Calculated properties

Task: estimate the mBEEF result for SrLaRu2Sn2 (space group P4mm).
Answer: computed energy band gap 0.00 eV

Q: What does r²SCAN+SOC give for intermetallic Pt₃Pd₂Cu (space group P3̄m1, trigonal)?
A: The DOS near E_F (about ±0.2 eV) is 1.353 states/eV per atom.

Q: What does r2SCAN meta-GGA give for lutetium aluminum tin oxide (Lu₂AlSn₃O₆) (space group C2/m, monoclinic)?
A: The lowest zone-center optical phonon frequency (negative if imaginary) is 48.31 1/cm.

Task: estimate the HSE06 hybrid DFT result for ScSbSe (space group P4/nmm, tetragonal).
Answer: mean atomic volume 23.9 Å^3/atom

Task: estimate the rVV10 result for rock-salt PbSe (space group Fm-3m) (+0.5% biaxial strain in the (110) plane) (remark: without LO-TO splitting).
Answer: highest phonon wavenumber at q = 0 (without LO–TO splitting) 42 1/cm
Measurements on unstrained PbSe (rock-salt, Fm-3m) find a zone-centre TO phonon of 5.5 meV.

Task: estimate the r2SCAN meta-GGA result for ordered Sn₀.₅Ge₀.₅S₀.₅Te₀.₅ (space group R3m, rhombohedral) (+1.6% biaxial strain in the (0001) plane).
Answer: mean atomic volume 27.2 Å^3/atom

Task: estimate the HSE06 hybrid DFT result for A15 V3Ga (space group Pm-3n).
Answer: E_f -0.22 eV atom⁻¹

Q: What does DFT (PBEsol) give for intermetallic TaRuRhAl (space group I4̄m2, tetragonal)?
A: The E_f is -0.69 eV atom⁻¹.

Task: estimate the Stillinger-Weber (force field) result for Zn₆S₅Te (space group Cm, monoclinic) (+2% uniaxial strain along [010], other dimensions held) (remark: without LO-TO splitting).
Answer: highest phonon wavenumber at q = 0 (without LO–TO splitting) 447 1/cm

Task: estimate the r2SCAN meta-GGA result for MgSrBaB₂O₆ (space group Cm, monoclinic).
Answer: E_f -3.02 eV atom⁻¹

Q: What does HSE06 hybrid DFT give for strontium ruthenium phosphide (SrRu₂P₂) (space group Fmmm, orthorhombic)?
A: The mean atomic volume is 18.1 Å^3/atom.

Task: estimate the PET-MAD-S 1.6 (machine-learned potential) result for BiSF (space group P6₃mc, hexagonal).
Answer: κ_l,avg (300 K) 2.506 W/(m K), κ_L (⊥ c, 300 K) 3.261 W/(m K), phonon thermal conductivity along the c-axis at 300 K 0.996 W/(m K) and mean phonon thermal conductivity κ_ph at 300 K, excluding phonon-isotope scattering 2.507 W/(m K)

Q: What does AM05 give for Ag3SbO4 (space group P-43n)?
A: The mean atomic volume is 15.2 Å^3/atom.

Task: estimate the rVV10 result for hafnium selenide (Hf₃Se₂) (space group I4/mmm, tetragonal).
Answer: mean atomic volume 22.0 Å^3/atom

Q: What does RPA@PBEsol give for ε-cobalt monosilicide (remark: doubtful: it includes the strain energy of another functional's geometry)?
A: The E_f is -0.46 eV atom⁻¹.
Measurements on CoSi (P213) find a formation enthalpy of -24 kcal/mol (FeSi type).

Task: estimate the PET-MAD-S 1.6 (machine-learned potential) result for LiBaZnF6 (space group P312).
Answer: bulk modulus B 49 GPa